DFT results

[DD-r2SCANH with spin-orbit coupling] ThOsO4F4 (F-43m, #216): computed energy band gap = 7.04 eV
[DFT-HSE06] rhombohedral As2Te3: computed energy band gap = 0.54 eV; vs experiment: As2Te3 (C2/m): band gap = 1.0 eV (298 K)
[r2SCAN+rVV10] Gd2NCl2 (P3m1, #156): computed energy band gap = 0.00 eV
[GW (G0W0 from r2SCAN)] RbTaF6 (R-3), start: r²SCAN: computed energy band gap = 11.11 eV
[G0W0 with spin-orbit coupling] ZnTaO3F (P-1, #2): computed energy band gap = 6.38 eV
[DFT-HSE06] BaSrZr2O6 (Fm-3m): computed energy band gap = 4.77 eV
[r2SCANh] Hf3TiO8 (I-42m): computed energy band gap = 4.86 eV
[DFT-HSE06] K2Ba3Se6 (Pmm2, #25): computed energy band gap = 2.01 eV
[DFT-PBE] Nb4N5 (I4/m, #87): computed energy band gap = 0.00 eV
[r2SCANh] Y(ClO4)Cl2 (I-4m2, #119): computed energy band gap = 5.87 eV
[DFT-r2SCAN] RbH2PO4 (P21, #4): computed energy band gap = 5.92 eV
[r2SCAN+rVV10] PdClF (I41, #80): computed energy band gap = 0.46 eV
[DFT-HSE06] Be2PdS3 (P-4m2, #115): computed energy band gap = 2.05 eV
[DFT-r2SCAN] Ag7O8(NO3) (Fmm2, #42): computed energy band gap = 0.00 eV
[r2SCAN+rVV10] Ba3BN3 (P4/mmm, #123): computed energy band gap = 0.72 eV
[DFT-r2SCAN] K3TaSe4 (I-43m, #217): computed energy band gap = 2.34 eV